## tetragonal Y4ZrN5 in I4/m
r²SCAN results
crystal density: 6.13 g/cm3
ΔE vs. competing phases: 9 meV/atom
cohesive energy (E_coh): 6.58 eV/atom
total DOS at the Fermi energy: 0.15 per eV per atom

## Cs2RuO4 in Pnma
r²SCAN results
crystal density: 4.51 g/cm3
cohesive energy (E_coh): 4.21 eV/atom

## Ruddlesden–Popper Sr4Ti3O10
r²SCAN results
crystal density: 5.06 g/cm3
ΔE vs. competing phases: -1 meV/atom
cohesive energy (E_coh): 6.32 eV/atom

## RbCu2VS4 in Ama2
r²SCAN results
crystal density: 3.54 g/cm3
ΔE vs. competing phases: -19 meV/atom
cohesive energy (E_coh): 4.11 eV/atom

## orthorhombic Ba2SnSe3F2 in Pnma
r2SCAN+rVV10 results
crystal density: 5.48 g/cm3
ΔE vs. competing phases: -55 meV/atom
cohesive energy (E_coh): 4.66 eV/atom

## orthorhombic PtCrO4 in Cmmm
r2SCAN+U results
crystal density: 8.39 g/cm3
ΔE vs. competing phases: 5 meV/atom
total DOS at the Fermi energy: 0.36 per eV per atom

## Rb3Hg4Bi2 in C2/m
r2SCAN+rVV10 results
crystal density: 7.46 g/cm3
ΔE vs. competing phases: -9 meV/atom
cohesive energy (E_coh): 1.53 eV/atom
total DOS at the Fermi energy: 0.10 per eV per atom

## α-Pt12Si5
r²SCAN results
crystal density: 16.35 g/cm3
ΔE vs. competing phases: 92 meV/atom
cohesive energy (E_coh): 5.99 eV/atom
total DOS at the Fermi energy: 0.31 per eV per atom
lab value: density 16.83 g/cm³ (α, high-temperature, Pt12Si5 type)